Calculated properties

| Crystal | System | Theory | Result |
|---|---|---|---|
| ZrO₂ + 6.25 at.% Sc (cation basis), orthorhombic Pbca, antipolar, with 1.56% of O sites empty to balance the dopant charge | clamped to the polar phase's (111) plane at -3% biaxial strain, in its own lowest orientation, one quasi-random Zr30Sc2O63 cell | r2SCAN+rVV10 | Q_Bader(Sc), mean 2.10 e; Q_Bader(Zr), mean 2.68 e; Q_Bader(O), mean -1.34 e |
| antipolar orthorhombic (Pbca) Hf0.5Zr0.5O2 with Sc on 6.25% of the cation sites and compensating vacancies on 1.56% of the O sites | clamped to the polar phase's (001) plane at +2% biaxial strain, in its own lowest orientation, one quasi-random Hf15Zr15Sc2O63 cell | r2SCAN+rVV10 | Q_Bader(Sc), mean 2.12 e; Q_Bader(Hf), mean 2.73 e; Q_Bader(Zr), mean 2.69 e; Q_Bader(O), mean -1.36 e |